First-principles data

| Formula | Space group | System | Functional | Remark | Result |
|---|---|---|---|---|---|
| a-InGaZnO₄ (cooling rate 270 K/ps) | - | O atom (bonded to 2 Ga and 1 Zn; 2.79 Å from the defect) at interstitial H (charge -1; as H on metal; nearest metals Ga at 1.6 Å, Ga at 2.3 Å, In at 2.5 Å, Ga at 3.0 Å and Ga at 3.2 Å) | r²SCAN | not checked against measurements; a learned potential made the glass; usually not the lowest form at this charge; without the cell's charged background, about 0.2 eV higher per unit of positive charge; with the core hole its sign may differ | initial-state O 1s binding-energy shift (relative to its element's mean in the defect-free film) -0.01 eV; initial-state O 1s binding-energy shift (relative to the same atom without the defect) -0.12 eV |
| amorphous HfO₂ with 6.7 OH/nm² | - | reaction Hf(NMe2)4 → HfC8H24N4(H)* (in which the surface's O-H bond parts, with what it took from the surface in brackets; Hf(NMe2)4 = tetrakis(dimethylamido)hafnium) at a full inhibitor layer of 2,2,6,6-tetramethyl-3,5-heptanedione (enol) (bound by Hthd + OH* → C11H19O2* + H2O; 1.7 per nm²), 1.19 nm² surface unit cell, gas-phase pressure of 10 Pa | transition-state theory on rev-vdW-DF2//r2SCAN+rVV10 | not checked against measurements; one patch of a glass that a learned potential made; the product can fall back, so it assumes a further step that takes 1 s; with estimated vibrations | log10 of the net rate per site in s⁻¹, ignoring competing reactions (150 °C) -20.1; log10 of the net rate per site in s⁻¹, ignoring competing reactions (250 °C) -19.1; log10 of the net rate per site in s⁻¹, ignoring competing reactions (350 °C) -19.4 |
| pristine Mo(110) | - | ordered monolayer of the phosphonic acid C12H24F3O3P (R-PO(OH)2 → RPO3H* + ½ H2, R = 12,12,12-trifluorododecyl), molecular coverage 4.09 nm⁻², 2 per periodic cell | r2SCAN+rVV10 on rev-vdW-DF2 geometries | not checked against measurements | reaction energy per molecule (from the uncoated surface and the gas, negative if favourable) -3.96 eV; work function of the uncoated surface 4.77 eV |
| bare Ru(0001) surface | - | band of the C-H stretch of CH3 bonded to Ru and Si (the 3rd highest in wavenumber of 3 such; one mode per cell) at the reacting site before the step Cl* + SiMe3* → SiMe3Cl (earlier: SiMe3Cl dissociates at its bond to Cl), A_cell = 1.0 nm² | r2SCAN+rVV10 | not checked against measurements | infrared intensity (per cell, field normal to the surface) 0.4 km/mol |
| ordered Hf₀.₅Zr₀.₅O₂ | Pc | Al(Hf) defect, atomically ordered alloy, global-minimum geometry for each charge state q | r²SCAN | not checked against measurements | relaxation volume (charge -1, Fermi level at the valence band top) -2.1 Å³; relaxation volume (charge -1, Fermi level at the conduction band bottom) -4.2 Å³; slope of the formation energy with tensile biaxial strain in the (001) plane (charge -1, Fermi level at the valence band top) 43 meV/%; slope of the formation energy with tensile strain under uniaxial stress along [100] (charge -1, Fermi level at the valence band top) 1 meV/% |
| gaseous Ru(HCOO)Cp | - | - | ωB97X-D3(BJ) | - | dipole moment 1.80 D |
| gaseous Ga(allyl)Me2 | - | name: (allyl)dimethylgallium | B2GP-PLYP-D3(BJ)//ωB97X-D3(BJ) | not checked against measurements | vertical ionization energy 8.39 eV; adiabatic ionization energy 7.53 eV; adiabatic electron affinity 0.07 eV; anion vertical detachment energy 0.81 eV |
| amorphous SiO2 with 4.1 OH per nm² | - | reaction O-H* + MoF6 → O-MoF5* + HF at a full inhibitor layer of bis(dimethylamino)dimethylsilane (bound by SiMe2(NMe2)2 + H* → SiC4H12N* + C2H7N; 2.1 per nm²), 1.45 nm² cell | r2SCAN+rVV10 | one patch of a glass that a learned potential made; the slab has a lower form | Bader charge of the reacting O atom at the transition state -1.43 e; Bader charge of the reacting H atom at the transition state 0.71 e; Bader charge of the reacting Mo atom at the transition state 3.02 e; Bader charge of the reacting F atom at the transition state -0.71 e |
| single Pd atom on free-standing monolayer 1H-MoS₂ with one S of the top layer substituted by O | - | as adsorbed, incident from above | r2SCAN+rVV10 | - | Bader charge of Pd 0.24 e; Hirshfeld moment of Pd 0.00 μB; net spin moment 0 μB; shortest Pd-S distance 2.25 Å; shortest Pd-Mo distance 2.85 Å |
| Zr(OiPr)4 adsorbed on bare Cu(111) | - | molecularly adsorbed at 0.67 per nm² | rev-vdW-DF2 | - | shortest bond from adsorbate O to surface Cu 2.20 Å |
| 4H-SiC(112̄0) with adsorbed H covering the rest of the surface | - | cell's unreacted Si-H bonds (4, held in place) around the step SiH4(g) → SiH3* + H* (at two bonded surface atoms (bare Si and bare C)), A_cell = 1.1 nm² | PBEsol Born charges | not checked against measurements; the product may have lower forms; rough, from few k-points | summed infrared intensity of their stretches (after the step, field normal to the surface) 73 km/mol |
| an extra K atom in amorphous MgAl2O4 | - | charge +1, mean over cells' lowest sites | r²SCAN | a learned potential made the glass | Bader charge of K 0.82 e; net spin moment 0 μB |
| clean RuAl(110) | - | surface Ru atom (bonded to H, 6 Al and 4 Ru, and to S of the adsorbate; 0.2 Å above the adsorbate-free surface's top heavy atom) beside reacted MeSH (split into CH3S (on Ru) and H (on Ru)), at a coverage of 1.00/nm² | PBEsol ΔSCF on r2SCAN+rVV10 geometries | its lab check passed, but had no case like this; other products may be lower | core-level Ru 3d5/2 binding-energy shift (relative to the substrate's own line) 0.41 eV |
| amorphous Si₃₆O₇₅H₆ cell representing SiO₂ with one OH per six silicon atoms | - | reaction Si-O + HCl → Si-Cl + H-O of one molecule with one Si-O bond, single typical site: bond length 1.64 Å, Si under attack with 4 O neighbors, departing O with 2 Si neighbors and a bond angle of 132° | r2SCAN+rVV10 | not checked against measurements; the glass is a bond-switching model; includes a lasting rearrangement of the glass | energy of the molecule beside the bond before it reacts (relative to the free gas and the empty glass) -0.26 eV |
| bare Si(100), with buckled dimers (p(2×2)) | - | Si atom (in ClH2Si; bonded to 2 H and Cl, and to Si of the surface) of reacted SiH2Cl2 (split into ClH2Si (on Si) and Cl (on Si)), coverage 0.85 per nm² | PBEsol ΔSCF on r2SCAN+rVV10 geometries | not checked against measurements; other products may be lower | core-level Si 2p3/2 binding-energy shift (relative to Si bonded to 2 H and 2 Cl in gaseous SiH2Cl2) -2.82 eV |
| zincblende cadmium sulfide | - | Asᵢ defect | HSE06 | the guest may have taken a host atom's site | distance from the As atom to its nearest neighbour, S (charge +3) 2.28 Å; distance from the As atom to its nearest neighbour, S (charge -1) 2.23 Å |
| the reaction AlH3Br* → AlH2Br* + H* on Al-terminated Al3Ti(110) | - | - | r2SCAN+rVV10//rev-vdW-DF2 | this method puts whole depositions too far uphill | reaction energy (each species adsorbed separately) -0.11 eV |
| Zn on Ge's site in free-standing monolayer GeSe (puckered) | - | - | HSE06 | the defect holds the carrier little better than the perfect sheet does; an unsure charge correction; a charge is only barely stable; such values missed their lab check | transition level above valence band (-1/-2) 1.92 eV; transition level below conduction band (-1/-2) -0.01 eV; transition level relative to the vacuum level (-1/-2) -3.20 eV |
| the first intermediate in the aqueous cleavage of the Si-O bond of Si(OH)3-OSiH3 (a cluster model of SiO2) by water (helped by HF) | - | 3 further explicit waters, etchant at 1 mol/L, associative path; at this point: adduct | B3LYP-D4/C-PCM | - | Si-O distance (bond to the leaving group) 1.690 Å |
| amorphous In-Ga-Zn oxide (In:Ga:Zn = 3:1:2) | - | In atom (bonded to 6 O; 3.40 Å from the defect) at an O vacancy (charge 0; the missing O was bonded to 2 In and 1 Ga; nearest metals In at 1.5 Å, In at 1.6 Å, Ga at 2.9 Å, Ga at 3.1 Å and In at 3.4 Å) | r²SCAN | such values missed their lab check, which had only other elements; a learned potential made the glass; it may ionize in a larger cell; includes a lasting rearrangement of the glass | quadrupole coupling C_Q of ¹¹⁵In 228 MHz; field-gradient asymmetry η 0.23 |
| an O vacancy near the interface of nitrided SiO2 on the polar faces of 4H-SiC | - | 2.0 Å into the amorphous SiO2 from interface 1, the Si face, (0001), of 4H-SiC against nitrided SiO2, at a site bonded to 2 Si, Fermi level at the VBM of 4H-SiC, against O2 molecules | HISS | one site in one model; not checked against measurements | formation energy (charge 0) 6.12 eV |
| wurtzite ZnO | P63mc | Mg on Zn's site, in its lowest form at each charge | r²SCAN | not checked against measurements | relaxation volume (charge 0) 0.0 Å³; slope of the formation energy with tensile biaxial strain in the (001) plane (charge 0) -6 meV/%; slope of the formation energy with tensile strain under uniaxial stress along [100] (charge 0) -1 meV/% |
| aqueous-phase [Ti(C₂H₇O₇P₂)(OH)(H₂O)₃]2+ | - | octahedral, singlet, ligand bound by 2 phosphoryl O, protonated at alcohol O and phosphoryl O ×3; ligand, in any protonation state: 1-hydroxyethane-1,1-diphosphonate | B3LYP-D4/C-PCM with no outer waters | - | highest harmonic wavenumber 3807 cm-1 |
| HMe-amd adsorbed on Ni/Si-terminated NiSi(111) | - | HMe-amd: N,N'-dimethylacetamidine | RPBE//rev-vdW-DF2 | the same calculation in rev-vdW-DF2 missed its lab check on binding energies | harmonic free energy of adsorption at 10 Pa (200 °C) 0.62 eV; harmonic free energy of adsorption at 10 Pa (300 °C) 0.94 eV; harmonic free energy of adsorption at 10 Pa (400 °C) 1.26 eV |